Simulation summary

Task: estimate the r²SCAN result for a Pb substitutional on Bi in monoclinic BiSbO4 (doped with 16.7% lead).
Answer: net spin moment of the cell 1 μB and largest spin moment on one atom 0.246 μB

Task: estimate the GGA-PBEsol result for neutral Na on the Ta site in ordered Na0.5Li0.5TaO2 in P-3m1 (-0.8% biaxial strain in the (0001) plane, 32-atom supercell) (remark: doubtful).
Answer: net spin moment of the cell 0.301 μB and largest spin moment on one atom 0.055 μB

Task: estimate the GGA-PBE result for a neutral Y vacancy (site 2 of 3) in monoclinic Y2O3 in C2/m (30-atom cell).
Answer: net spin moment of the cell 3 μB and largest spin moment on one atom 0.615 μB

Task: estimate the GGA-PBEsol result for a Fe substitutional on Ti (6-fold site) in Pb3ZrTi2O9 in Pm (1/4 substitution).
Answer: net spin moment of the cell 4 μB and largest spin moment on one atom 2.767 μB

Q: What does AM05 give for a Ca substitutional on Y in YInGa2N4 in I-4 (1/4 substitution)?
A: The net spin moment of the cell is 0.998 μB and the largest spin moment on one atom is 0.153 μB.

Task: estimate the GGA-PBEsol result for a Sc substitutional on Hf in orthorhombic SrHfO3 in Pnma (1/8 substitution) (remark: doubtful: the moment doesn't fit the electron count, so bands are partly filled on this k-mesh).
Answer: net spin moment of the cell 0.821 μB and largest spin moment on one atom 0.072 μB

Task: estimate the GGA-PBEsol result for a neutral In vacancy (site 2 of 2) in ZnIn2Se4 in I-4 (under -1% of biaxial strain in the (001) plane, 35-atom cell).
Answer: net spin moment of the cell 1 μB and largest spin moment on one atom 0.120 μB

Task: estimate the PBE+D3(BJ) result for a neutral N-site vacancy (site 4 of 4) in α-Ge3N4 (28-atom supercell) (remark: doubtful).
Answer: net spin moment of the cell 0.285 μB and largest spin moment on one atom 0.034 μB

Q: What does r²SCAN give for a neutral Al-site vacancy in ordered Sc0.5Al0.5N in P-4m2 (32-atom supercell)?
A: The net spin moment of the cell is 3 μB and the largest spin moment on one atom is 0.433 μB.

Task: estimate the PBE+D3(BJ) result for neutral In on the Te site (next to 3 Ga) in ordered In0.5Ga0.5Te in P-6m2 (32-atom supercell) (remark: doubtful: the moment doesn't fit the electron count, so bands are partly filled on this k-mesh).
Answer: net spin moment of the cell 0.556 μB and largest spin moment on one atom 0.049 μB

Task: estimate the TPSS result for a neutral Sn-site vacancy (site 1 of 2) in ordered Sn0.5Ge0.25Si0.25O2 in Cmm2 (24-atom supercell).
Answer: net spin moment of the cell 3.994 μB and largest spin moment on one atom 0.478 μB

Task: estimate the r²SCAN result for a neutral Hg vacancy (site 5 of 6) in Hg6Se5Te in P3m1 (36-atom cell) (remark: doubtful: the moment doesn't fit the electron count, so bands are partly filled on this k-mesh).
Answer: net spin moment of the cell 0.829 μB and largest spin moment on one atom 0.073 μB

Q: What does r²SCAN give for a Hg substitutional on Al in ordered In0.5Ga0.25Al0.25P in R3m (1/4 substitution) (remark: doubtful)?
A: The net spin moment of the cell is 0.411 μB and the largest spin moment on one atom is 0.037 μB.

Q: What does HSE03 give for an I substitutional on Te in a sheet of InTe (doped with 12.5% iodine) (remark: doubtful)?
A: The net spin moment of the cell is 0.497 μB and the largest spin moment on one atom is 0.029 μB.

Task: estimate the PBE+D3 result for a neutral Al-site vacancy (next to 1 As and 3 P) in ordered AlP0.5As0.5 in R3m (28-atom supercell) (remark: doubtful: the moment doesn't fit the electron count, so bands are partly filled on this k-mesh).
Answer: net spin moment of the cell 2.844 μB and largest spin moment on one atom 0.573 μB

Q: What does GGA-PBEsol give for a neutral native O interstitial in alpha-AgGaO2 (28-atom supercell)?
A: The net spin moment of the cell is 2 μB and the largest spin moment on one atom is 0.603 μB.